DFT results

Q: What does MACE-MPA-0 (machine-learned potential) give for tetragonal Ga$_{5}$P$_{2}$As$_{3}$ (space group I$\bar{4}$m2, No. 119)?
A: The ΔE$_{f}$ is -0.38 eV per atom.

Q: What does DFT-PBEsol give for monoclinic Al$_{3}$GaS$_{2}$Se$_{4}$ (space group Cm, No. 8)?
A: The longitudinal acoustic velocity (polycrystalline average) is 3.658 km/s, the transverse elastic wave velocity in the polycrystal is 1.931 km/s and the Debye temperature Θ$_{D}$ from the average sound velocity is 214.5 K.

Task: estimate the MS-PBEl result for monoclinic K$_{2}$Cd$_{2}$OSe$_{2}$ (space group C2/m, No. 12) (-3% (010) biaxial strain).
Answer: cell volume per atom 25.8 Å3/atom

Task: estimate the DFT (r2SCAN) result for cubic Mg$_{6}$ZrO$_{8}$ (space group Fm$\bar{3}$m, No. 225) (remark: without LO-TO splitting).
Answer: highest optical phonon frequency at Γ 693 1/cm

Q: What does DFT-PBEsol give for hexagonal Ba$_{3}$B$_{2}$Hf$_{3}$O$_{12}$ (space group P$\bar{6}$2m, No. 189)?
A: The CBM effective mass is 0.65 m₀.

Task: estimate the DFT-PBEsol result for LuInB2O6 (space group R-3).
Answer: ΔE$_{f}$ -2.64 eV per atom

Q: What does hybrid DFT (HSE06) give for cubic TiNbAl$_{4}$ (space group F$\bar{4}$3m, No. 216)?
A: The N(E) within ~0.2 eV of E$_{F}$ is 0.370 states/eV per atom.

Q: What does r2SCAN+D3(BJ)-ATM give for hexagonal ScHf$_{2}$B$_{6}$ (space group P6/mmm, No. 191)?
A: The cell volume per atom is 9.8 Å3/atom.